Al3MoZr2 (R-3m) was studied in DFT (r2SCAN), where its wavelength (dip in reflectance) equals 500 nm and its reflectance (dip in reflectance) equals 48 %. Ba2MgSb2 (Cmc2_1) was studied in r2SCAN+rVV10, where its mean Bader charge (Ba) equals 1.29 e, its mean Bader charge (Mg) equals 1.48 e and its mean Bader charge (Sb) equals -2.03 e. La2Co14B (P42/mnm) was studied in DFT (r2SCAN), where its energy of formation equals -0.05 eV per atom. Mg2In4Bi3 (P-1) was studied in r2SCAN+rVV10, where its elastic constant (C11) equals 52.6 GPa, its elastic constant (C12) equals 34.5 GPa, its elastic constant (C13) equals 35.9 GPa, its elastic constant (C22) equals 57.3 GPa, its elastic constant (C23) equals 32.2 GPa and its elastic constant (C33) equals 51.0 GPa. Within hybrid DFT (HSE06), Suzuki-type Cl8Li6Mg is found to have a computed band gap of 7.50 eV. O6PtRhSn (P4_2nm) was studied in DFT (r2SCAN), where its mean Bader basin volume (Pt) equals 12.3 Å³, its mean Bader basin volume (Rh) equals 11.1 Å³, its mean Bader basin volume (Sn) equals 9.8 Å³ and its mean Bader basin volume (O) equals 11.2 Å³. C12H11ClN2O8 (C2/c) was studied in r2SCAN+rVV10, where its quadrupole coupling size (Cl) equals 0.484 MHz and its highest NQR line (Cl) equals 0.251 MHz. Au2Cu5Pt (I4/mmm) was studied in DFT (r2SCAN), where its mean Bader charge (Pt) equals -0.71 e, its mean Bader charge (Cu) equals 0.27 e and its mean Bader charge (Au) equals -0.31 e. Within DFT (r2SCAN), HgVAsO6 (P312) is found to have a nearest neighbours (As–O) of 1.83 Å, a nearest neighbours (V–O) of 1.87 Å and a nearest neighbours (Hg–O) of 2.37 Å. Co2GaMnN (P4/mmm) was studied in DFT (r2SCAN), where its reflectance (450 nm) equals 42 %, its reflectance (550 nm) equals 43 %, its reflectance (633 nm) equals 47 % and its reflectance (650 nm) equals 48 %. Within r2SCAN+SOC, PaSe6Sr2Tl3 (C2/m) is found to have a valence spin splitting of 0.00 meV, a valence spin splitting coefficient α of 0.00 eV Å, a conduction spin splitting of 0.00 meV and a conduction spin splitting coefficient α of 0.00 eV Å. F6SnTi (C2/c) was studied in DFT (r2SCAN), where its mean electron mass equals 25.00 electron masses.